Simulation summary

* tetragonal NaBaSF [P4/nmm], +3.6% uniaxial deformation along [001], cell otherwise fixed: DFT-r2SCAN ΔE vs. the undeformed cell 5.442 meV per atom, σ_uniaxial (tensile > 0) 2.132 GPa
* Mg2SeTe [R-3m]: DFT-PBEsol bulk modulus B_0 57 GPa
* CuSnPTe [R3m], on the lattice of CuSnAsTe: DFT-HSE06 electronic density of states near the Fermi level (within about 0.2 eV) 0.134 states/eV per atom
* tetragonal HgPbS2 [P-4m2], 1 GPa: PBE0+SOC average volume per atom 29.7 A^3/atom
* Ni2Al3In [Pn-3m]: HISS (remark: doubtful) electronic density of states near the Fermi level (within about 0.4 eV) 0.294 states/eV per atom
* OsSi4P4 [P1], +1.5% uniaxial strain along [010]: DFT-r2SCAN calculated energy band gap 1.66 eV
* cubic OsSi2 [Fm-3m]: DFT-PBEsol ΔE_f -0.16 eV atom⁻¹ [lab value: OsSi2 (Cmce): formation enthalpy = -24.6 kcal/mol (298 K)]
* cubic ordered Zn0.75Cd0.25S [P-43m]: TPSS average volume per atom 21.4 A^3/atom
* tetragonal InAl2BN4 [P-42m], uniaxially strained by +3.6% along [001]: DFT-r2SCAN (remark: without LO-TO splitting) maximum zone-center phonon frequency (no LO-TO splitting) 757 cm^-1
* trigonal HgCd2SSe2 [P3m1]: Stillinger-Weber (force field) (remark: without LO-TO splitting) maximum zone-center phonon frequency (no LO-TO splitting) 360 cm^-1
* tetragonal Mg2ZrRh4In [P4/mmm]: DFT-r2SCAN (remark: doubtful: the average over energy may be far from the value at the Fermi level itself, and can even change the other way) electronic density of states near the Fermi level (within about 0.2 eV) 0.215 states/eV per atom
* hexagonal YSH [P-6m2], biaxial ε_∥ = +1.6%, (11-20) plane: DFT-PBEsol average volume per atom 14.9 A^3/atom
* trigonal ordered Hf0.5Zr1.5In [P-3m1]: DFT-r2SCAN frequency of the lowest Γ-point optical mode (negative values denote imaginary frequencies) 69.18 cm^-1
* tetragonal SnGe13 [I-4m2]: PET-OMat-S (machine-learned potential) Hill shear modulus 37.94 GPa, Hill-averaged Young's modulus 91.97 GPa, C11 109.0 GPa, C12 14.97 GPa, C13 35.45 GPa, C33 89.37 GPa
* NaCl-type BaO, biaxial ε_∥ = -1%, (001) plane: DFT-PBEsol calculated energy band gap 1.78 eV [lab value: unstrained BaO (cubic, Fm-3m): band gap = 3.8 eV (300 K)]
* monoclinic AsSeI [P2_1/m]: MACE-MPA-0+D3(BJ) (machine-learned potential) Hill shear modulus 10.67 GPa, Hill-averaged Young's modulus 28.25 GPa, Poisson's ratio (Voigt–Reuss–Hill average) 0.324